Simulation summary

amorphous GeSe2, reaction Se-Se + H2 → Se-H + H-Se of one molecule with one Se-Se bond, at one 2.41 Å bond picked for a low transition state, with the attacked Se bonded to 1 Ge and 1 Se, and the leaving Se to 1 Se and 1 Ge at an angle of 96° to the bond, with the molecule beside it, before it reacts / r²SCAN+rVV10 (remark: a learned potential made the glass) / atoms-in-molecules (AIM) charge on the Se undergoing attack -0.26 e / QTAIM charge of the leaving Se atom -0.24 e / Bader charge on the attacking H atom of the molecule -0.01 e / Bader charge of the transferred hydrogen -0.03 e